Simulation summary

The bound S–vacancy pair, with the vacancy on the Si site, in dinickel silicide (Pnma) was studied in r2SCAN+rVV10 on rescaled r2SCAN geometries (remark: not checked against measurements; the small cell strains the interstitial, raising its energy), where its log10 of the vacancies per host atom needed to trap half of the S (100 °C) equals -65.6, its log10 of the vacancies per host atom needed to trap half of the S (400 °C) equals -36.6 and its log10 of the vacancies per host atom needed to trap half of the S (800 °C) equals -23.1.